Simulation summary

bcc Fe (No. 229) was studied in DFT (PBEsol), where its N(E) within ~0.4 eV of EF equals 0.939 states/eV per atom, its spin polarisation in the vicinity of the Fermi level equals 35.08 %, its maximum spin magnetic moment on a single atom equals 2.084 μ_B, its Drude ħω_p (rms average over x, y and z) equals 7.050 eV and its direction-averaged ρλ equals 5.040 10⁻¹⁶ Ω m². In the lab, Fe (Im-3m) shows an ordered moment of 2.175 μB (α, for Fe, 300 K, spin moment) and a plasma energy of 3.94 eV (from infrared Drude fit, optical).
A two-dimensional (2D) nanosheet of SnS₂ (tin sulfide) (two monolayers stacked with a 180° twist, sulfur above sulfur) was studied in revPBE+D3, where its ionization potential equals 6.7 eV.